Simulation summary

Compound & Space group & Theory & Result \\
\hline
Y8PSe4S3 & #166 & r2SCAN & ρλ along the worst axis 32.7 ×10⁻¹⁶ Ω m² \\
CrCo2GaC & #123 & r2SCAN & ρλ along the worst axis 16.4 ×10⁻¹⁶ Ω m²; spin polarization of the current -15 % \\
NdOs2Si2 & #139 & r2SCAN & ρλ along the worst axis 16.8 ×10⁻¹⁶ Ω m² \\
Y4RuRh2 & #139 & r2SCAN & ρλ along the worst axis 15.8 ×10⁻¹⁶ Ω m² \\
Ti5VRh6 & #71 & r2SCAN & ρλ along the worst axis 28.6 ×10⁻¹⁶ Ω m² \\
PdPt2Zn8 & #71 & r2SCAN & ρλ along the worst axis 17.2 ×10⁻¹⁶ Ω m² \\
ZnIn3 & P4/mmm & r2SCAN & ρλ along the worst axis 8.73 ×10⁻¹⁶ Ω m² \\
LaRhZn11 & C2/m & r2SCAN & ρλ along the worst axis 21.5 ×10⁻¹⁶ Ω m² \\
Mg2Ru5GaB2 & #26 & r2SCAN & ρλ along the worst axis 44.5 ×10⁻¹⁶ Ω m² \\
Mg6Ir11B6 & #47 & r2SCAN & ρλ along the worst axis 42.8 ×10⁻¹⁶ Ω m² \\
LaNi3Zn2 & P6/mmm & r2SCAN & ρλ along the worst axis 19.4 ×10⁻¹⁶ Ω m² \\
HfMoSn4 & #140 & r2SCAN & ρλ along the worst axis 47.0 ×10⁻¹⁶ Ω m² \\
TiNb4In & #65 & r2SCAN & ρλ along the worst axis 20.7 ×10⁻¹⁶ Ω m² \\
Y5PtS4 & #139 & r2SCAN & ρλ along the worst axis 23.4 ×10⁻¹⁶ Ω m² \\
SrPdIn2Si & #107 & r2SCAN & ρλ along the worst axis 15.4 ×10⁻¹⁶ Ω m² \\
Ti5NbPd4 & P4/mmm & r2SCAN & ρλ along the worst axis 26.6 ×10⁻¹⁶ Ω m² \\
Ru4ZnP2 & #62 & r2SCAN & ρλ along the worst axis 240 ×10⁻¹⁶ Ω m² \\
Pd7GaGe2 & #139 & r2SCAN & ρλ along the worst axis 19.2 ×10⁻¹⁶ Ω m² \\
NbRhIn & #194 & r2SCAN & ρλ along the worst axis 17.9 ×10⁻¹⁶ Ω m² \\
PdPtAgB & R3m & r2SCAN & ρλ along the worst axis 18.0 ×10⁻¹⁶ Ω m² \\
BaPdCuSn2 & #129 & r2SCAN & ρλ along the worst axis 32.0 ×10⁻¹⁶ Ω m² \\
Fe2Co3Ge & #164 & r2SCAN & ρλ along the worst axis 15.7 ×10⁻¹⁶ Ω m²; spin polarization of the current 100 % \\
Ba6MgPd & #38 & r2SCAN & ρλ along the worst axis 115 ×10⁻¹⁶ Ω m²; spin polarization of the current -27 % \\
LaCo2AlC & #63 & r2SCAN & ρλ along the worst axis 41.3 ×10⁻¹⁶ Ω m² \\